* MgAl2O4 spinel [Fd-3m], interstitial F: DD-RSH-CAM distance from the F atom to its nearest neighbour, Mg (charge -1) 1.75 Å
* MgO [Fm-3m], interstitial F: HSE distance from the F atom to its nearest neighbour, Mg (charge -1) 1.87 Å